Calculated properties

r2SCAN meta-GGA gives the (331) facet of cubic AlN in F$\bar{4}$3m, cubic (remark: may be polar) a surface energy of 3.30 J/m². r2SCAN meta-GGA gives the (110) facet of MgTaRh$_{2}$ in P4/mmm, tetragonal a surface energy of 1.63 J/m². r2SCAN meta-GGA gives the (11$\bar{2}$0) facet of Ca$_{3}$MoO$_{6}$ in R$\bar{3}$, rhombohedral (alt. termination) (remark: may be polar) a surface energy of 1.81 J/m². r2SCAN+rVV10 predicts that the (010) surface of C6O2F4 in P21/c has a surface energy of 0.20 J/m². r2SCAN meta-GGA gives the (12$\bar{3}$2) facet of Ta$_{2}$Be$_{17}$ in R$\bar{3}$m, rhombohedral a surface energy of 2.79 J/m². r2SCAN meta-GGA predicts that the (110) facet of Ti$_{4}$TaV in C2/m, monoclinic has a surface energy of 2.12 J/m². r2SCAN meta-GGA gives the (112) facet of BeGeP$_{2}$ in I$\bar{4}$2d, tetragonal (remark: may be polar) a surface energy of 1.33 J/m². r2SCAN+rVV10 predicts that the (0001) facet of HgSb$_{4}$Te$_{7}$ in P$\bar{3}$m1, trigonal has a surface energy of 0.17 J/m². r2SCAN+rVV10 predicts that the (001) facet of LaPd$_{2}$Al$_{2}$ in P4/nmm, tetragonal has a surface energy of 1.51 J/m². r2SCAN meta-GGA gives the (110) facet of FeB$_{2}$ in Pnma, orthorhombic (non-spin-polarized) a surface energy of 2.97 J/m². r2SCAN meta-GGA gives the (010) facet of Sr$_{24}$CrHf$_{5}$O$_{36}$ in P$\bar{3}$, trigonal a surface energy of 1.05 J/m². r2SCAN meta-GGA gives the (221) surface of TbPt2CuGa2 in Cmmm a surface energy of 1.37 J/m². r2SCAN meta-GGA gives the (31-2) surface of TiNb4C4 in C2/m a surface energy of 2.00 J/m². r2SCAN meta-GGA gives the (121) facet of Mg$_{16}$TiSn$_{7}$Ge$_{8}$P$_{32}$ in I$\bar{4}$, tetragonal (remark: may be polar) a surface energy of 0.91 J/m². r2SCAN+rVV10 gives the monoclinic Ag2ZnSnTeS3(001) surface in Cm (remark: may be polar) a surface energy of 0.94 J/m². r2SCAN meta-GGA predicts that the (021) facet of Fe$_{5}$Ir in Cmmm, orthorhombic has a surface energy of 2.56 J/m². r2SCAN meta-GGA gives the (001) facet of NbPt$_{2}$ in Immm, orthorhombic a surface energy of 2.39 J/m². RPBE gives the (111) facet of IrIn$_{3}$ in P4$_{2}$/mnm, tetragonal a surface energy of 0.49 J/m². r2SCAN meta-GGA gives the (211) facet of K$_{2}$HgO$_{2}$ in I4/mmm, tetragonal a surface energy of 0.31 J/m². r2SCAN meta-GGA predicts that the (101) facet of ZrGaAl$_{2}$ in I4/mmm, tetragonal has a surface energy of 1.57 J/m². r2SCAN meta-GGA gives the (112) surface of Fe6GeSi in P4/mmm a surface energy of 1.94 J/m². r2SCAN meta-GGA gives the (001) facet of MgZrPt$_{6}$ in P4/mmm, tetragonal a surface energy of 1.96 J/m². r2SCAN meta-GGA predicts that the (11-2) surface of Hf2Ni7 in C2/m (no spin) has a surface energy of 2.62 J/m². r2SCAN+rVV10 gives the (310) surface of Ag2PbHgSe2S2 in C2 (remark: perhaps lowered by a distortion) a surface energy of 0.42 J/m². r2SCAN meta-GGA predicts that the (100) facet of monoclinic LaTaO$_{4}$ has a surface energy of 0.85 J/m². r2SCAN meta-GGA gives the (120) facet of FeIr$_{4}$ in I4/m, tetragonal a surface energy of 2.93 J/m². r2SCAN meta-GGA gives the (010) surface of Ir7WN16 in P1 a surface energy of 1.63 J/m². r2SCAN meta-GGA predicts that the (20$\bar{1}$) facet of Ga$_{4}$SnO$_{8}$ in C2/m, monoclinic has a surface energy of 0.83 J/m². r2SCAN meta-GGA predicts that the (101) facet of L10 MnPt has a surface energy of 1.76 J/m². r2SCAN meta-GGA predicts that the (11-23) surface of Lu2ScNi9 in R3m has a surface energy of 2.17 J/m². r2SCAN+rVV10 predicts that the (11$\bar{2}$0) facet of Cs$_{3}$AgSe$_{2}$ in R$\bar{3}$c, rhombohedral has a surface energy of 0.24 J/m². r2SCAN meta-GGA gives the (31$\bar{2}$) facet of CoTi$_{4}$S$_{8}$ in C2/m, monoclinic a surface energy of 0.44 J/m².